{"formula": "Al2InB2As5", "sg": "No. 8", "case": "(010)-oriented surface, 5.6 Å film", "xc": "DFT-r2SCAN", "surface energy [J/m²]": 0.76}
{"formula": "Ga9In2Ag", "sg": "No. 123", "case": "V_Ga⁰ defect (site 2 of 4), 24-atom cell", "xc": "r2SCAN-L", "density of states within about 0.4 eV of the Fermi level [states/eV per atom]": 0.402}
{"formula": "pašavaite (Pb2Pd3Te2)", "case": "V_Pd⁰ defect (10-fold site), 28-atom cell", "xc": "DFT-PBEsol", "density of states within about 0.4 eV of the Fermi level [states/eV per atom]": 0.339}
{"formula": "P4N6O", "sg": "Pnnm", "case": "(010) surface, 3.4 Å film", "xc": "TASK", "electron affinity [eV]": 4.31}
{"formula": "Hf3ZrIn3", "sg": "P63/m", "xc": "DFT-r2SCAN", "density of states within about 0.4 eV of the Fermi level [states/eV per atom]": 0.641}
{"formula": "OsCrKO6", "sg": "No. 149", "xc": "MACE-MPA-0 (machine-learned potential)", "remark": "not the ground state", "bulk modulus [GPa]": 46}
{"formula": "AlZn8Pt6", "sg": "No. 148", "case": "(0001)-oriented surface, 10.3 Å film", "xc": "DFT-HSE06", "work function [eV]": 4.14}
{"formula": "W3NbHf4C6", "sg": "No. 1", "xc": "PET-OMAD-S (machine-learned potential)", "transverse speed of sound in a polycrystal [km/s]": 3.077, "elastic Debye temperature [K]": 436.6}
{"formula": "CoPdSb2", "sg": "P-3m1", "xc": "DFT-PBEsol", "volume [Å³ per atom]": 18.1}
{"formula": "SrHSBr", "sg": "No. 186", "case": "(11-20)-oriented surface, 11.7 Å film", "xc": "DFT-PBEsol", "electron affinity [eV]": 2.14}
{"formula": "GaAl3InSb5", "sg": "No. 8", "xc": "DFT-PBEsol", "remark": "doubtful", "extinction coefficient at 589 nm": 1.588}
{"formula": "PbSnS2", "sg": "P3m1", "xc": "r2SCAN+rVV10", "lattice constant a [Å]": 3.986, "lattice constant c [Å]": 7.792}